Simulation summary

At the r²SCAN level, Li7Mg (P-6m2) shows a D(E) averaged from about 0.4 eV below to about 0.4 eV above EF of 0.417 states/eV per atom.

According to HSE, the SnSi2 (100) surface (C2/m) (H-passivated thin film, t = 18.5 Å) has an ionization potential (IP) of 4.8 eV.

At the PBE+D3(BJ) level, CdZnSnO4 (Pmc21) (remark: doubtful: it relaxed to a cell whose proportions differ from the given one's by over 8%) shows an average volume per atom of 12 Å³ per atom.

At the PET-OMAD-S (machine-learned potential) level, a neutral Mo-on-Ta antisite in TaMoSe4 (P-6m2) (24-atom cell, from the pure elements) (remark: doubtful: it includes the strain energy of another functional's geometry) shows a formation energy of 0.3 eV.

At the WC level, the Si2CGe (11-20) surface (R3m) (film thickness 6.9 Å) shows a D(E) averaged from about 0.2 eV below to about 0.2 eV above EF of 0.290 states/eV per atom.

At the GGA-PBE level, the InAl2P3 (100) surface (Cmc21) (film thickness 17.9 Å) shows a calculated Eg of 1.7 eV.

According to GGA-PBEsol, AlPO4 (I-4) has an a of 5.051 Å, a cell parameter along the c axis of 7.417 Å, a density of 2.140 g/cc, a mean nearest-neighbour distance of 1.568 Å and a minimum atomic pair distance r_min of 1.533 Å. Experiment gives AlPO4 (berlinite, P3121) a density of 2.58 g/cm³.

According to GGA-PBE, neutral H_i in BeGeAs2 (P3m1) (36-atom supercell, referenced to the pure elements) (remark: doubtful: it includes the strain energy of another functional's geometry) has a formation energy of 1.1 eV.